| crystal | symmetry | case | functional | remark | total lanthanum spin population [electrons] | total oxygen spin population [electrons] | total zinc spin population [electrons] |
|---|---|---|---|---|---|---|---|
| hexagonal lanthanum oxide | P-3m1 | Zn(La), -2 charge state, S = 1/2, symmetry close to Cs | DD-PBE0 on HSE06 geometries | this charge is never the stable one | 0.15 | 0.37 | 0.47 |